DFT results

formula	space group	case	method	remark	result
Ti2Zn3Al3	Pmmm	neutral Al vacancy (site 2 of 3), 32-atom cell	optB88-vdW	doubtful: the average over energy may be far from the value at the Fermi level itself, and can even change the other way	electronic density of states near the Fermi level (within about 0.4 eV) 0.452 states/eV per atom
Zn3Ir2NiLa3	P-62m	-	MS-B86bl	-	ΔE_f -0.5 eV atom⁻¹
VNb5	C2/m	-	PET-MAD-S 1.6 (machine-learned potential)	-	average volume per atom 17 Å³ per atom
ZnCdSSe (100)	Pmn2_1	d_slab = 4.0 Å	PBEsol+D3(BJ)	-	EA 3.3 eV
AgTi	-	(101)-cut slab, roughly 14 Å in thickness, outermost Ag sites occupied by Au	BLYP	-	electronic density of states near the Fermi level (within about 0.2 eV) 0.745 states/eV per atom
Ru4YP2 (001)	P4_2/mnm	d_slab = 9.4 Å	PBEsol	-	work function φ 4.3 eV
chalcopyrite cadmium germanium arsenide	-	Ir replacing Ge (IrGe), site fraction 1/8	r2SCAN	-	cell length a 5.987 angstrom; unit-cell parameter c 11.27 angstrom; average of the 4 shortest interatomic distances from the doping site 2.355 angstrom; ΔV/V (per-atom volumes) -0.017 %
Cu4PtIr3	C2/m	-	HSE06	-	bulk modulus 233 GPa
VMgO3	Cmcm	Ti replacing vanadium (Ti_{V}), site fraction 1/6	BEEF-vdW	doubtful: it includes the strain energy of another functional's geometry	substitution energy E_sub -1.9 eV
CeCuOTe	P4/nmm	(100) surface, 8.1 Å film	LDA	-	calculated electronic band gap 0.0 eV
GaIn7Se8	-	neutral vacant In site (VIn) (site 3 of 3) in a sheet, cell size N_atoms = 32	PBEsol	doubtful	total spin magnetic moment of the cell 0.333 μB; largest local spin magnetic moment μ_spin 0.043 μB
TiGeO4	Pmc2_1	neutral vacant O site (VO) (next to 2 Ge and 1 Ti), cell size N_atoms = 24	r2SCAN	-	calculated largest gap near E_F 2.214 eV; calculated ε(lowest unoccupied) − ε(highest occupied) 2.214 eV
In4Sb3Se	I-42m	neutral In antisite on the Se site (InSe), cell size N_atoms = 32	rMS-RPBEl	-	electronic density of states near the Fermi level (within about 0.4 eV) 0.178 states/eV per atom
Rh5Mo3	Amm2	Mn replacing Mo (MnMo) (site 3 of 3), site fraction 1/12	r2SCAN	-	cell length a 4.371 angstrom; lattice constant b 5.457 angstrom; unit-cell parameter c 9.533 angstrom; average of the 12 shortest interatomic distances from the doping site 2.725 angstrom; ΔV/V (per-atom volumes) -0.210 %
Sn3Au5In6Ag	P1	Bi replacing In (BiIn) (site 1 of 6), site fraction 1/12	LDA	-	electronic density of states near the Fermi level (within about 0.4 eV) 0.350 states/eV per atom
Mo3Ti5	Pmm2	-	BLYP	-	electronic density of states near the Fermi level (within about 0.4 eV) 1.466 states/eV per atom